First-principles data

Formula & Space group & Case & Theory & Remark & Formation energy E_f [eV] \\
\hline
LaScGa2 & P4/mmm & neutral La-on-Ga antisite, 32-atom cell, from the pure elements & r²SCAN+SOC & doubtful: it includes the strain energy of another functional's geometry & 1.88 \\
AgSbO3 & C2/m & neutral O vacancy (site 2 of 2), 30-atom cell, from the pure elements & r²SCAN+D4 & - & 3.45 \\
orthorhombic tungsten titanium molybdenum selenide (WTiMo₂Se₈) & Pmm2, orthorhombic & V_{Se}⁰ (next to 2 Mo and 1 Ti), 24-atom supercell, elemental reference states & r²SCAN+rVV10 & - & 2.43 \\
monoclinic indium aluminum antimonide (InAl₂Sb₃) & Pm, monoclinic & V_{Al}⁰ (site 3 of 4), 24-atom supercell, elemental reference states & DFT-HSE06 & doubtful: it includes the strain energy of another functional's geometry & 3.20 \\